DFT results

Crystal	System	Method	Remark	Result
a 6-atom Pd cluster on β-Si3N4(10-10) with 4.5 NH2 and 4.5 NH per nm²	lowest heaped or upright form	r²SCAN+rVV10	an atom lies within the surface	shortest Pd-Pd distance in the cluster 2.53 Å; shortest distance to a surface N atom 2.19 Å; total Bader charge of the cluster -0.30 e; cluster-projected net spin moment, Hirshfeld scheme 1.9 μB; cluster–support adhesion energy, E$_{adh}$ (gas-phase cluster fixed in the adsorbed geometry as reference, positive for binding) 4.36 eV
a 6-atom Pd cluster on θ-TaN(0001), with a full layer of NH in the places of the next N	lowest flat-lying form	PBEsol	a lower flat form between the capping groups may have been missed; an idealized termination	shortest Pd-Pd distance in the cluster 2.41 Å; shortest distance to a surface H atom 2.19 Å; total Bader charge of the cluster -0.49 e; cluster-projected net spin moment, Hirshfeld scheme 0.0 μB; cluster–support adhesion energy, E$_{adh}$ (gas-phase cluster fixed in the adsorbed geometry as reference, positive for binding) 1.90 eV